| crystal | space group | system | functional | mean distance to the nearest neighbour [Å] | distance between the film's outermost nuclei [Å] | shortest distance between two atoms [Å] |
|---|---|---|---|---|---|---|
| ScAlO₃ (010) | P2₁/m | 6.5 Å film | DFT-HSE06 | 1.807 | 5.016 | 1.683 |
| In₄PAsSb₂ (11-20) | P3m1 | 8.8 Å film | DFT-r2SCAN | 2.656 | 7.639 | 2.497 |
| WRh₃ (10-10) | P6₃/mmc | 9.4 Å film | DFT-r2SCAN | 2.628 | 7.721 | 2.584 |
| Y₃GeTe₂ (100) | Immm | 6.3 Å film | DFT-r2SCAN | 2.926 | 4.510 | 2.771 |